When a Hf-on-Zr substitution in PdZrAs in P31m (substituted fraction x = 1/9) is calculated with r²SCAN-L, the substitution energy E_sub is 0.43 eV. When a Bi-on-Si substitution (next to 4 Hf, 4 Nb and 1 Zr) in Nb2ZrHfSi2 in I4mm (substituted fraction x = 1/10) is calculated with DFT (PBEsol), the substitution energy E_sub is 2.03 eV. When S substituting for P (4-fold site) in WP2 in Cmc21 (1 in 24) is calculated with r2SCAN meta-GGA, the substitution energy E_sub is 0.32 eV. When a La-on-Y substitution in ZnCuRhY3Mg3 in P3 (substituted fraction x = 1/9) is calculated with DFT-LDA (remark: doubtful: it includes the strain energy of another functional's geometry), the substitution energy E_sub is 0.22 eV. When an Ag-on-Ti substitution in Ti2Hf3C5 in C2/m (substituted fraction x = 1/6) is calculated with optB88-vdW (remark: doubtful: it includes the strain energy of another functional's geometry), the substitution energy E_sub is 6.91 eV. When a Zn-on-Al substitution (site 1 of 2) in Al3GaIn2Sb6 in Pmm2 (substituted fraction x = 1/6) is calculated with DFT (PBEsol), the substitution energy E_sub is 0.46 eV. We ran DFT (PBEsol) on a Cl-on-Se substitution (site 4 of 4) in LaKGeSe4 in P21 (substituted fraction x = 1/16) and found that its substitution energy E_sub is -0.14 eV. We ran DFT-LDA on a Te-on-As substitution (site 3 of 3) in Al5BN3As3 in P3m1 (substituted fraction x = 1/12) (remark: doubtful: it includes the strain energy of another functional's geometry) and found that its substitution energy E_sub is 1.12 eV. When a Bi-on-Se substitution in 1T-tin diselenide in P-3m1 (substituted fraction x = 1/18) is calculated with vdW-DF3-opt2 (remark: doubtful: it includes the strain energy of another functional's geometry), the substitution energy E_sub is 1.41 eV. When a Se-on-S substitution (next to 2 Ag and 2 As) in Ag2AsS3 in Cm (substituted fraction x = 1/15) is calculated with r2SCAN meta-GGA (remark: doubtful: the cells may differ in a second way, such as a distortion that only some of them made, so their differences needn't come from the stated change), the substitution energy E_sub is -0.06 eV. When a Sb-on-Pd substitution in In7Pd3 in Im-3m (substituted fraction x = 1/12) is calculated with MACE-MPA-0 (machine-learned potential), the substitution energy E_sub is 1.79 eV. When Ga substituting for Ge in MgGeAs2 in I-42d (1 in 8) is calculated with HSE06 hybrid DFT (remark: doubtful: it includes the strain energy of another functional's geometry), the substitution energy E_sub is 0.39 eV. We ran rVV10 on an Ir-on-Bi substitution in alpha-bismuth selenide (substituted fraction x = 1/14) and found that its substitution energy E_sub is 1.29 eV. We ran HSE06 hybrid DFT on a Ga-on-Ge substitution (site 2 of 2) in SnGe2Si5 in Pmm2 (substituted fraction x = 1/8) (remark: doubtful: it includes the strain energy of another functional's geometry) and found that its substitution energy E_sub is 0.69 eV. When In substituting for Nb in NbAu2 in P6/mmm (1 in 9) is calculated with OFR2 (remark: doubtful: it includes the strain energy of another functional's geometry), the substitution energy E_sub is 1.03 eV. We ran DFT-LDA on a Ni-on-Cu substitution in AlCu4Hf in F-43m (substituted fraction x = 1/16) (remark: doubtful: it includes the strain energy of another functional's geometry) and found that its substitution energy E_sub is -0.76 eV. When Mo substituting for Zn in chalcopyrite ZnSnP2 in I-42d (1 in 8) is calculated with HSE06 hybrid DFT (remark: doubtful: it includes the strain energy of another functional's geometry), the substitution energy E_sub is 2.05 eV. When As substituting for Si in Mg2YSi2 in P2/m (1 in 12) is calculated with mBEEF (remark: doubtful: it includes the strain energy of another functional's geometry), the substitution energy E_sub is -0.63 eV. We ran SevenNet-0+D3(BJ) (machine-learned potential) on a Re-on-Si substitution in cubic barium disilicide (substituted fraction x = 1/16) and found that its substitution energy E_sub is 1.44 eV. We ran HSE06 hybrid DFT on Nb substituting for Sc (site 1 of 2) in Sc4InSnC2 in P-6m2 (1 in 16) and found that its substitution energy E_sub is 0.37 eV. When a Si-on-O substitution in ilmenite-type lithium niobate (substituted fraction x = 1/24) is calculated with MS1 (remark: doubtful: it includes the strain energy of another functional's geometry), the substitution energy E_sub is 7.25 eV. We ran r²SCAN+SOC on a vanadium-on-Ta substitution in TaTi5 in P-62m (substituted fraction x = 1/6) (remark: doubtful: it includes the strain energy of another functional's geometry) and found that its substitution energy E_sub is 0.16 eV. When a H-on-O substitution (site 3 of 6) in δ′-strontium metasilicate (substituted fraction x = 1/24) is calculated with r²SCAN+D4 (remark: doubtful: it includes the strain energy of another functional's geometry), the substitution energy E_sub is 7.04 eV. When a Cd-on-Sc substitution in TaScLa2O7 in Imma (substituted fraction x = 1/4) is calculated with r²SCAN+rVV10, the substitution energy E_sub is 8.32 eV. We ran DFT (PBEsol) on a Ga-on-Pt substitution (next to 4 Au and 8 Pt) in InAuPt6 in P4/mmm (substituted fraction x = 1/24) and found that its substitution energy E_sub is -1.02 eV. When a Ta-on-In substitution in hexagonal indium nitride (substituted fraction x = 1/18) is calculated with DFT (PBEsol), the substitution energy E_sub is -1.85 eV. When a Br-on-I substitution in TcNa2I6 in R-3 (substituted fraction x = 1/24) is calculated with optB88-vdW (remark: doubtful: it includes the strain energy of another functional's geometry), the substitution energy E_sub is -0.33 eV. We ran rev-vdW-DF2 on a Bi-on-Te substitution (6-fold site) in arsenic telluride (As2Te3) in P-1 (substituted fraction x = 1/21) (remark: doubtful: it includes the strain energy of another functional's geometry) and found that its substitution energy E_sub is 0.80 eV. When a Co-on-Pt substitution in GaIn8Pt3 in Pm-3m (substituted fraction x = 1/6) is calculated with HSE06 hybrid DFT, the substitution energy E_sub is 2.71 eV. We ran HSE06 hybrid DFT on a Ni-on-Fe substitution in FeScC2 in P4/nmm (substituted fraction x = 1/8) (remark: doubtful: it includes the strain energy of another functional's geometry) and found that its substitution energy E_sub is -0.31 eV. When a B-on-Cu substitution in copper metasilicate (CuSiO3) in Pmma (substituted fraction x = 1/8) is calculated with SevenNet-l3i5+D3(BJ) (machine-learned potential) (remark: not the ground state), the substitution energy E_sub is -1.09 eV. We ran rev-vdW-DF2 on a Sn-on-Sb substitution in Bi2Sr4Sb in I-42d (substituted fraction x = 1/4) (remark: doubtful: it includes the strain energy of another functional's geometry) and found that its substitution energy E_sub is 1.23 eV.